O_i near the SiO2/4H-SiC(0001) and (000-1) interfaces (structure model 3), 1.0 Å into the amorphous SiO2 from interface 1, the Si face, (0001), of 4H-SiC against SiO2, bonded to 2 Si at charge 0, bonded to 2 Si at charge -2, Fermi level at the VBM of 4H-SiC, against O2 molecules
functional: HISS
remark: one site in one model; the defect moves or rebonds away from this site; not checked against measurements
formation energy (charge 0): -3.86 eV
formation energy (charge -2): 4.30 eV

O_i defect in amorphous In-Ga-Zn oxide, cation ratio In:Ga:Zn = 5:1:6, at a site where it rests at charge 0 as a peroxide ion, with O bonded to Ga at 1.88 Å, In at 2.37 Å, and O bonded to Zn at 2.01 Å, Zn at 2.12 Å, In at 2.36 Å, Fermi level at the conduction band minimum, against ½O2
functional: DD-PBE0
remark: a learned potential made the glass; not checked against measurements, and a related check on crystals missed; a single hole may be bound too weakly; one site in one model; includes a lasting rearrangement of the glass
formation energy (charge -1): 0.07 eV

Nb replacing Hf near the interface of an amorphous HfO2 layer on amorphous SiO2, 0.2 Å into the amorphous HfO2 from interface 2, at a site bonded to 7 O, Fermi level at the VBM of amorphous HfO2, against bcc Nb and hcp Hf
functional: HISS
remark: one site in one model; a hybrid's energy for a metal is a doubtful reference; not checked against measurements
formation energy (charge +1): -0.41 eV
formation energy (charge 0): 3.01 eV

OH adsorbed on Ru/Si-terminated CsCl-type RuSi(110) precovered with 12.3 Si per nm², 0.97 nm² cell
functional: optB88-vdW//rev-vdW-DF2
remark: the same calculation in rev-vdW-DF2 missed its lab check on clean surfaces
formation energy (against H2O(g) and H2(g)): -0.96 eV
change in adsorption energy from the clean surface (positive if weaker): -0.37 eV

CH3CH2O on Ru(0001) precovered with C7H11 (2,4-dimethylpentadienyl) at 1.3 per nm², 1.59 nm² cell, dmpd: 2,4-dimethylpentadienyl
functional: RPBE//rev-vdW-DF2
remark: the same calculation in rev-vdW-DF2 missed its lab check on clean surfaces
formation energy (against CH4(g), H2O(g) and H2(g)): 2.11 eV

CHCHCCHCHCHCC* on Rh(100)
functional: rev-vdW-DF2
remark: this method missed its lab check
formation energy (against CH4(g) and H2(g)): 6.78 eV

atomic C adsorbed on Ni-terminated δ-Ni2Si(100) (axes b < a < c) precovered with 5.7 CO per nm², 1.05 nm² cell
functional: optB88-vdW//rev-vdW-DF2
remark: the same calculation in rev-vdW-DF2 missed its lab check on clean surfaces
formation energy (against CH4(g) and H2(g)): 2.97 eV
change in adsorption energy from the clean surface (positive if weaker): 0.39 eV

Si replacing Hf near the interface of an amorphous HfO2 layer on amorphous InGaZn4O7, 2.5 Å into the amorphous HfO2 from interface 1, at a site bonded to 7 O, Fermi level at the VBM of amorphous InGaZn4O7, against Si and hcp Hf
functional: hybrid DFT (HSE06)
remark: one site in one model; includes a wider rearrangement of the stack; not converged with the cell's size; a hybrid's energy for a metal is a doubtful reference; not checked against measurements
formation energy (charge +2): -0.43 eV
formation energy (charge +1): 1.46 eV
formation energy (charge 0): 2.82 eV

CH3C(CH)NH2* on Pt(111)
functional: r²SCAN+rVV10//rev-vdW-DF2
remark: the same calculation in rev-vdW-DF2 missed its lab check
formation energy (against CH4(g), NH3(g) and H2(g)): 1.86 eV

CH2NCH adsorbed on Si-terminated IrSi(011) (axes b < a < c) with 7.6 Si per nm² adsorbed beforehand, 1.57 nm² cell
functional: r²SCAN+rVV10//rev-vdW-DF2
remark: the same calculation in rev-vdW-DF2 missed its lab check on clean surfaces
formation energy (against CH4(g), NH3(g) and H2(g)): 1.63 eV
change in adsorption energy from the clean surface (positive if weaker): -1.16 eV

Si vacancy near the interface in a Hf0.5Zr0.5O2/SiO2/Si(001) stack, 1.7 Å into the Si from interface 1, the upper (001) face of Si against SiO2, at a site bonded to 4 Si, Fermi level at the VBM of Si, against Si
functional: DFT (r2SCAN)
remark: one site in one model; includes a wider rearrangement of the stack; not checked against measurements
formation energy (charge 0): 2.93 eV
formation energy (charge -1): 3.97 eV

one added water molecule (whole or as two hydroxyls) in amorphous In-Ga-Zn oxide (In:Ga:Zn = 1:2:1), at a site beside a void where it rests at charge 0 as two hydroxyls, with O bonded to Ga at 1.96 Å, Ga at 1.98 Å, and O bonded to In at 2.22 Å, In at 2.27 Å, In at 2.28 Å, Fermi level at the conduction band minimum, against water vapour
functional: HISS
remark: a learned potential made the glass; not checked against measurements, and a related check on crystals missed; without dispersion; one site in one model
formation energy (charge 0): -1.66 eV

interstitial O in amorphous Ga-Zn-O with an Ga/Zn atomic ratio of 5/1, at a site where it rests at charge 0 as a peroxide ion, with O bonded to Ga at 1.92 Å, Ga at 2.02 Å, and O bonded to Zn at 1.99 Å, Ga at 2.05 Å, Fermi level at the conduction band minimum, against ½O2
functional: DD-PBE0
remark: a learned potential made the glass; not checked against measurements, and a related check on crystals missed; one site in one model
formation energy (charge 0): 1.57 eV
formation energy (charge -2): -3.38 eV

interstitial N2 molecule in 1:1:4 amorphous In-Ga-Zn oxide (ratio In:Ga:Zn), at a site beside a void where it rests at charge 0 as an N2 molecule, with N bonded to no metal, and N bonded to Zn at 2.46 Å, Fermi level at the conduction band minimum, against N2 gas
functional: HSE06 (relaxed in HSE06)
remark: a learned potential made the glass; not checked against measurements; without dispersion; one site in one model; includes a lasting rearrangement of the glass
formation energy (charge 0): 1.50 eV

interstitial H near the interface of SiO2 on Si(001) under 1.5% biaxial tension, 1.2 Å into the amorphous SiO2 from interface 1, bonded to 1 Si at charge +1, bonded to 1 H at charge -1, Fermi level at the VBM of Si, against H2 molecules
functional: hybrid DFT (HSE06)
remark: one site in one model; its rebonding leaves an atom further out short of a bond; the defect moves or rebonds away from this site; not converged with the cell's size; its depth differs with its charge; not checked against measurements
formation energy (charge -1): 1.92 eV

Cl-precovered (4.8 atoms/nm²) Si termination of tetragonal WSi2(112) with one C adatom added, 1.24 nm² cell
functional: r²SCAN+rVV10//rev-vdW-DF2
remark: the same calculation in rev-vdW-DF2 missed its lab check on clean surfaces
formation energy (against CH4(g) and H2(g)): 2.52 eV

CH3CHCHC adsorbed on Al/Ru-terminated RuAl(110)
functional: optB88-vdW//rev-vdW-DF2
remark: the same calculation in rev-vdW-DF2 missed its lab check
formation energy (against CH4(g) and H2(g)): 3.18 eV

SiH2I adsorbed on Cl-precovered (8.7 nm⁻²) Si-terminated NiSi2(111), 1.15 nm² cell
functional: optB88-vdW//rev-vdW-DF2
remark: the same calculation in rev-vdW-DF2 missed its lab check on clean surfaces; the surface itself rearranges; an adsorbed state may be short-lived
formation energy (against SiH4(g), HI(g) and H2(g)): -0.25 eV
change in adsorption energy from the clean surface (positive if weaker): 1.37 eV

CHC(CF3)O* on Ir(100)
functional: RPBE//rev-vdW-DF2
remark: the same calculation in rev-vdW-DF2 missed its lab check
formation energy (against CH4(g), H2O(g), HF(g) and H2(g)): 5.95 eV

an O vacancy near the interface of Al2O3/SiO2 on Si(001), 2.6 Å into the amorphous SiO2 from interface 4, the lower (001) face of Si against SiO2, at a site bonded to 2 Si, Fermi level at the VBM of Si, against O2 molecules
functional: hybrid DFT (HSE06)
remark: one site in one model; not checked against measurements
formation energy (charge 0): 5.50 eV

interstitial Cu near the interface of amorphous Al2O3 on amorphous InGaZn4O7, 1.8 Å into the amorphous Al2O3 from interface 1, bonded to 4 O at charge +3, bonded to 4 O at charge +1, Fermi level at the VBM of amorphous InGaZn4O7, against fcc Cu
functional: hybrid DFT (HSE06)
remark: one site in one model; not converged with the cell's size; a hybrid's energy for a metal is a doubtful reference; not checked against measurements
formation energy (charge +3): -3.65 eV
formation energy (charge +2): -3.42 eV

SiBr2CH3 on the Mo/Si-terminated (110) surface of tetragonal MoSi2
functional: r²SCAN+rVV10//rev-vdW-DF2
remark: the same calculation in rev-vdW-DF2 missed its lab check
formation energy (against CH4(g), SiH4(g), HBr(g) and H2(g)): -3.32 eV

H interstitial defect near the Si3N4–GaN(1-100) interface, 0.0 Å into the GaN from interface 2, bonded to 1 N at charge +1, bonded to 1 Si at charge -1, Fermi level at the VBM of GaN, against H2 molecules
functional: HISS
remark: one site in one model; the defect moves or rebonds away from this site; the H stays a proton, with its electrons on the stack's own atoms; not checked against measurements
formation energy (charge 0): 1.33 eV

F_i defect in amorphous In-Ga-Zn oxide, cation ratio In:Ga:Zn = 3:1:1, mean over 5 sites with 3 In around the defect's anion, Fermi level at the conduction band minimum, against ½F2
functional: hybrid DFT (HSE06)
remark: a learned potential made the glass; not checked against measurements
formation energy (charge -1): -2.91 eV

atomic H adsorbed on Al/Ni-terminated NiAl(110) precovered with 14.9 H per nm², 0.94 nm² cell
functional: RPBE//rev-vdW-DF2
remark: the same calculation in rev-vdW-DF2 missed its lab check on clean surfaces; the layer rearranges into a higher form than its reference, and a lower one may exist
formation energy (against H2(g)): 0.01 eV
change in adsorption energy from the clean surface (positive if weaker): 0.18 eV

substitutional Al on the Si site near the interface of SiO2 on the polar faces of Al0.25Ga0.75N, 2.4 Å into the amorphous SiO2 from interface 1, the metal face, (0001), of Al0.25Ga0.75N against SiO2, at a site bonded to 4 O, Fermi level at the VBM of Al0.25Ga0.75N, against fcc Al and Si
functional: hybrid DFT (HSE06)
remark: one site in one model; a hybrid's energy for a metal is a doubtful reference; not checked against measurements
formation energy (charge +1): 2.31 eV
formation energy (charge 0): 2.40 eV
formation energy (charge -1): 2.67 eV

interstitial oxygen near the SiO2-on-Si0.75Ge0.25(001) interface, Si0.75Ge0.25 strained to Si, 2.4 Å into the amorphous SiO2 from interface 1, bonded to 2 Si at charge 0, bonded to 2 Si at charge -2, Fermi level at the VBM of Si0.75Ge0.25, against O2 molecules
functional: HISS
remark: one site in one model; the defect moves or rebonds away from this site; not checked against measurements
formation energy (charge 0): 1.25 eV

interstitial oxygen near the interface between amorphous Al2O3 and the underlying amorphous InGaZnO4, 0.9 Å into the amorphous Al2O3 from interface 2, bonded to 2 O at charge +2, bonded to 3 Al at charge -2, Fermi level at the VBM of amorphous InGaZnO4, against O2 molecules
functional: hybrid DFT (HSE06)
remark: one site in one model; its depth differs with its charge; not checked against measurements
formation energy (charge +2): -0.48 eV
formation energy (charge +1): -0.28 eV

F on O's site in amorphous Ga-Zn oxide (Ga:Zn = 2:1), at an O site originally bonded to Ga at 1.83 Å, Ga at 1.84 Å, Zn at 2.02 Å, Fermi level at the conduction band minimum, against ½F2 and ½O2
functional: HISS
remark: a learned potential made the glass; not checked against measurements; one site in one model
formation energy (charge +1): 0.29 eV
formation energy (charge -1): 1.09 eV

Ni(CH3NC(CH3)NCH2)(Me-amd) adsorbed on Al-terminated Ni2Al3(10-11), Me-amd: N,N'-dimethylacetamidinate
functional: r²SCAN+rVV10//rev-vdW-DF2
remark: the same calculation in rev-vdW-DF2 missed its lab check
formation energy (against Ni(s), CH4(g), NH3(g) and H2(g)): 5.91 eV

H interstitial near the Si3N4–Si(111) interface, 1.3 Å into the amorphous Si3N4 from interface 2, bonded to 1 N at charge +1, bonded to 1 N at charge -1, Fermi level at the VBM of Si, against H2 molecules
functional: hybrid DFT (HSE06)
remark: one site in one model; its rebonding leaves an atom further out short of a bond; the H stays a proton, with its electrons on the stack's own atoms; not checked against measurements
formation energy (charge 0): 0.63 eV

V_O filled by one H in amorphous In-W-O, In:W = 5:1, mean over sites, Fermi level at the conduction band minimum, against ½O2 and ½H2
functional: DFT (r2SCAN)
remark: a learned potential made the glass; not checked against measurements; single trapped electrons weren't searched, and may be lower in hybrids
formation energy (charge +1): 3.27 eV